DFT results

r2SCAN+rVV10 predicts that P_Te (site 2 of 2) in Ge8SSe5Te2 (Pm) (1 of 4 replaced) has a ΔE_sub of 0.90 eV.
r2SCAN predicts that Fe_Pt in PtLi2H6 (Fm-3m) (1 of 8 replaced) has a ΔE_sub of 3.78 eV.
SOGGA gives Ge_Al in AlCoFe2 (F-43m) (1 of 8 replaced) (remark: doubtful: it includes the strain energy of another functional's geometry) a ΔE_sub of -0.09 eV.
r2SCAN+SOC predicts that Y_La in Sn2La2O7 pyrochlore (1 of 8 replaced) has a ΔE_sub of -0.18 eV.
HSE06 predicts that As_Se (site 2 of 3) in SnPb3SSe3 (Pmm2) (1 of 12 replaced) (remark: doubtful: the cells may differ in a second way, such as a distortion that only some of them made, so their differences needn't come from the stated change) has a ΔE_sub of 1.33 eV.
HSE06 predicts that P_Te (site 1 of 3) in Sn5Te6 (C2/m) (1 of 18 replaced) (remark: doubtful: it includes the strain energy of another functional's geometry) has a ΔE_sub of 1.02 eV.
HSE06 predicts that V substituting for Mo in Nb3Mo (Fm-3m) (1 in 8) has a ΔE_sub of 0.46 eV.
optB88-vdW predicts that Sn_Po in La4PoTe3 (Pm-3m) (1 of 4 replaced) (remark: doubtful: it includes the strain energy of another functional's geometry) has a ΔE_sub of 0.53 eV.
PBEsol predicts that Li substituting for Ge (site 2 of 4) in Sn3Ge4S3Se4 (Cm) (1 in 12) has a ΔE_sub of -1.59 eV.
HSE06 gives Ga_Al (6-fold site) in Al13Ba7 (P-3m1) (1 of 26 replaced) a ΔE_sub of -0.27 eV.
WC gives Ge_Si in Ba2SiSe4 (P2_1/m) (1 of 4 replaced) (remark: doubtful: it includes the strain energy of another functional's geometry) a ΔE_sub of 0.88 eV.
LDA predicts that Cu substituting for Zn in La2Rh3Zn (R-3m) (1 in 4) (remark: doubtful: it includes the strain energy of another functional's geometry) has a ΔE_sub of 0.60 eV.